Q: What does r²SCAN+rVV10 give for a small hole polaron in Sr<sub>2</sub>ZnP<sub>2</sub> [#36] (remark: no self-trapped carrier was found)?
A: The self-trapping energy E<sub>ST</sub> is 0.00 eV.

Q: What does DFT-HSE06 give for Cd-site In in Ag<sub>2</sub>CdO<sub>4</sub> [#88] (remark: further charges may be stable)?
A: The ε(0/1+) − E<sub>v</sub> is 2.03 eV and the E<sub>c</sub> − ε(0/1+) is 0.13 eV.

Task: estimate the DFT-r2SCAN result for the (100) surface plane of Li<sub>2</sub>Nd<sub>2</sub>Ge<sub>3</sub> [#63] (Li<sub>2</sub>Nd<sub>2</sub>Ge<sub>3</sub>-terminated, with Li<sub>2</sub>Nd<sub>2</sub>Ge<sub>3</sub> beneath).
Answer: E<sub>surf</sub> 1.30 J/m²

Q: What does DFT-r2SCAN give for the (210) surface plane of MgRu<sub>2</sub>Ga<sub>2</sub> [#127] (terminated by a half-occupied layer of Mg, with Ga beneath)?
A: The E<sub>surf</sub> is 1.71 J/m².